Computed values

* neutral Cd atom interacting with a neutral La atom in vacuum, different orbitals for different spins, lowest state found: scalar-relativistic r²SCAN net unpaired electron count at an internuclear distance of 0.9 Å 3, net unpaired electron count at an internuclear distance of 1.1 Å 1, net unpaired electron count at an internuclear distance of 1.2 Å 1, net unpaired electron count at an internuclear distance of 1.3 Å 1, net unpaired electron count at an internuclear distance of 1.4 Å 1, net unpaired electron count at an internuclear distance of 1.5 Å 3
* hexagonal ZnO (P63mc) with Hf substituting for 6.25% of the Zn atoms (2.6×10²¹ cm⁻³), neutral dopants in a periodic supercell, undoped r2SCAN lattice parameters, without SOC: LAK on r²SCAN geometries (remark: the same calculation in HSE06 missed its lab check) optical effective mass along the c axis (undoped host, rigid bands, same electron concentration) 0.669 mₑ, optical effective mass for E ⊥ c (pure host, rigid bands, equal electron count) 0.711 mₑ
* gaseous HCOOH, name: formic acid: ωB97M-V without VV10//ωB97X-D3(BJ) total dipole moment 1.53 D, mean electronic polarisability at zero frequency 3.32 Å³
* Ta(CH3)3Cl2 adsorbed on Al-terminated Al3Ta(110): detailed balance with unit sticking on r²SCAN+rVV10//rev-vdW-DF2 (remark: the same calculation in rev-vdW-DF2 missed its lab check on binding energies; an adsorbed state has a lower form, perhaps behind a barrier) lg(k_des/s⁻¹) at T = 200 °C 11.2, lg(k_des/s⁻¹) at T = 300 °C 12.1, lg(k_des/s⁻¹) at T = 400 °C 12.7
* elemental silicon (Fd-3m), N_Si at a Lomer edge dislocation, Burgers vector 1/2⟨110⟩, line along ⟨110⟩, glide plane (001), core structure: 5/7 ring, one defect per 15.4 Å of line: HSE06 on r²SCAN geometries (remark: the same calculation in r2SCAN missed its lab check; the crystal between the cell's cores is strongly sheared) defect–dislocation binding energy at midgap EF, q = +1 at the core and q = 0 in the bulk, positive for attraction 2.44 eV, Eb to the dislocation (q = +1, Eb > 0 attractive) 2.57 eV
* gas-phase dissociation TaO(OMe)2⁺ → TaO(OMe)⁺ + OCH3: ωB97M-V//ωB97X-D3(BJ) (remark: not checked against measurements) reaction energy for dissociation at 0 K 5.01 eV
* atomic Co adsorbed on Co/Si-terminated CoSi(100) precovered with 8.5 SiCl per nm², supercell area of 1.17 nm²: optB88-vdW//rev-vdW-DF2 (remark: the same calculation in rev-vdW-DF2 missed its lab check on clean surfaces; the layer rearranges into a higher form than its reference, and a lower one may exist; the search may have missed a lower arrangement of the layer) formation energy relative to the Co bulk phase -0.79 eV, E_ads − E_ads(clean surface), positive if weaker -1.87 eV
* tantalum mononitride (P-6m2), interstitial carbon atom, another low-lying site, C displaces N and occupies its site, adjacent to 6 Ta (host N off the lattice sites), 0.03 Å from the nearest ideal N site: r²SCAN (remark: not checked against measurements) relative energy (above r2SCAN's most stable site, which has C next to 1 N, host N displaced off the lattice sites; without zero-point energy) 0.05 eV
* amorphous 3:1:2 indium-gallium-zinc oxide, In atom (bonded to 4 O; 2.67 Å from the defect) at interstitial H (charge -1; as a hydroxyl; nearest metals Zn at 2.4 Å, Zn at 2.4 Å, Zn at 2.6 Å, In at 2.6 Å and In at 2.7 Å): r²SCAN (remark: not checked against measurements; a learned potential made the glass; it may ionize in a larger cell; metals trap two of the electrons, and in HSE06 such forms are almost never as stable as charge +1; without the cell's charged background, about 0.2 eV higher per unit of positive charge; with the core hole its sign may differ) initial-state ΔBE(In 1s) vs. the In mean in the defect-free film 0.63 eV, initial-state ΔBE(In 1s) vs. the same atom without the defect 0.13 eV
* EtOH adsorbed on amorphous HfO2 with 6.7 OH per nm², adsorbed without dissociation, 0.84/nm²: r²SCAN+rVV10 (remark: one small patch, and a learned potential made the glass) surface distortion energy 0.17 eV, adsorbate deformation energy 0.03 eV, E_int between the deformed adsorbate and surface -1.33 eV, dispersion component of the adsorption energy from the nonlocal correlation functional -0.35 eV
* gas-phase dissociation EtSH⁺ → CH2CH2SH + H⁺, parent molecule: ethanethiol: ωB97M-V//ωB97X-D3(BJ) (remark: not checked against measurements) reaction energy for dissociation at 0 K 8.54 eV
* a-Si3N4 slab carrying 4.3 F and 4.3 NH per nm² of surface, etch step (*N)2SiF2 + HF(g) + NH3(g) → (*N)SiF3 + *NH + NH3(g) (HF breaking the Si-N back bond, with NH3 as the proton's relay; once the site has reacted with 1 HF), reacting Si: initial d(Si-F) = 1.58, 1.58 Å, d(Si-N) = 1.72, 1.74 Å, 1.72 Å bond broken, 1.16 nm² supercell: HSE06-D3(BJ)//r²SCAN+rVV10 (remark: not checked against measurements; one patch of a glass that a learned potential made; one site of one small amorphous model; the surface is metastable, as it has a lower form) ΔE_rxn (separated reactants → separated products, best site found) -1.42 eV